Crystal & Case & Theory & Remark & Result \\
\hline
bare (100) face of TiN & surface Ti atom (bonded to 5 N, and to Si of the adsorbate; 0.1 Å below the adsorbate-free surface's top heavy atom) beside reacted Si(nPr)Cl3 (split into C3H7Cl2Si (on Ti) and Cl (on Ti)), coverage 0.86 per nm² & r²SCAN ΔSCF on r²SCAN+rVV10 geometries & its lab check passed, but had no case like this; its calibration, in a metal, may not carry over; other products may be lower & Ti 2p3/2 BE (vs. E$_F$, one-point calibration to experiment) 454.74 eV \\
clean C54-TiSi$_2$(001) & surface Ti atom (bonded to 8 Si, and to N of the adsorbate; 0.1 Å below the adsorbate-free surface's top heavy atom) beside adsorbed atomic N, coverage 0.64 per nm² & PBEsol ΔSCF on r²SCAN+rVV10 geometries & its lab check passed, but had no case like this; the thin slab distorts; the surface is metastable, as it has a lower form; its calibration, in a metal, may not carry over & Ti 2p3/2 BE (vs. E$_F$, one-point calibration to experiment) 453.86 eV \\
pristine rutile TiO$_2$(110) & surface Ti atom (bonded to 5 O, and to Cl of the adsorbate; 1.4 Å below the adsorbate-free surface's top heavy atom; one of 2 alike) beside the adsorbed product of the step MoO2Cl2 → MoO2Cl* + Cl*, coverage 0.87 per nm² & r²SCAN ΔSCF on r²SCAN+rVV10 geometries & its lab check passed, but had no case like this; its calibration, in a metal, may not carry over; the product may have lower forms; less sure, as electrons probably drifted into a level that the hole pulls down; less sure for a transition metal in a compound & BE(Ti 2p3/2) relative to E$_{vac}$ of the surface prior to adsorption (single-line experimental calibration) 463.84 eV \\
bare RuAl(110) & Ti atom (bonded to 4 Br, and to Ru of the surface) of intact adsorbed TiBr4, coverage 1.00 per nm² & RPBE ΔSCF on r²SCAN+rVV10 geometries & its lab check passed, but had no case like this; partly dissociated, with a bond stretched by over 18%; its calibration, in a metal, may not carry over; at best metastable, as a reacted form is lower; less sure for a transition metal in a compound & Ti 2p3/2 BE (vs. E$_F$, one-point calibration to experiment) 454.58 eV \\
m-phase HfO$_2$(010) film between TiN(001) contacts with 3.7 added oxygen atoms per square nanometer & Ti atom (bonded to 4 N at 1.94 to 2.15 Å and 1 O at 1.95 Å; 2.2 Å from the defect's centre; in the electrode's outer plane) at an N vacancy (in the electrode's outer plane) in a stack & r²SCAN ΔSCF & atoms' shifts narrowly missed their lab check; one small model of the interface & Ti 2p3/2 BE (vs. E$_F$, calibrated to one measured line) 455.42 eV; Ti 2p binding energy shift with respect to the average peak position within the electrode without the defect 0.45 eV \\
o-Hf$_{0.5}$Zr$_{0.5}$O$_2$ layer with TiN(111) contacts on both sides and a surplus of 5.6 O atoms per nm² & Ti atom (bonded to 7 O at 2.08 to 2.23 Å and 1 Zr at 2.62 Å; 3.1 Å from the defect's centre; 2.5 Å into the orthorhombic Hf0.5Zr0.5O2 from the electrode's outer plane that the polarization points towards) at Al on N's site (in the electrode's outer plane that the polarization points towards) in a stack & LAK ΔSCF on r²SCAN geometries & atoms' shifts narrowly missed their lab check; one small model of the interface; the oxide has a head-to-head domain wall; includes a wider rearrangement of the stack; atoms move off their sites & Ti 2p3/2 BE (vs. E$_F$, calibrated to one measured line) 454.44 eV; Ti 2p binding energy shift with respect to the average peak position within the electrode without the defect -0.58 eV \\
monoclinic ZrO2(010) between TiN(001) electrodes with 5.5 more O per nm² & Ti atom (bonded to 6 N at 2.11 to 2.17 Å; 4.3 Å into the electrode from the electrode's outer plane) in a stack & PBEsol ΔSCF on r²SCAN geometries & atoms' shifts narrowly missed their lab check; one small model of the interface & Ti 2p3/2 BE (vs. E$_F$, calibrated to one measured line) 455.49 eV; E$_B$(Ti 2p) − mean E$_B$(Ti 2p, electrode interior) 0.00 eV; titanium 2p binding energy shift excluding final-state screening, measured from the average line inside the electrode 0.00 eV; final-state (screening) contribution to the Ti 2p binding-energy shift, referenced to the electrode-interior average 0.00 eV \\
Ti$_3$AlC(001)/m-HfO$_2$(001)/Ti$_3$AlC(001) MIM structure & Ti atom (bonded to 1 C at 2.20 Å, 2 O at 2.21 to 2.51 Å and 2 Al at 2.64 to 2.93 Å; 0.3 Å outside the electrode's outer plane) in a stack & LAK ΔSCF on r²SCAN geometries & atoms' shifts narrowly missed their lab check; one small model of the interface; the stack's own moments are left out & Ti 2p3/2 BE (vs. E$_F$, calibrated to one measured line) 454.71 eV; E$_B$(Ti 2p) − mean E$_B$(Ti 2p, electrode interior) 0.60 eV \\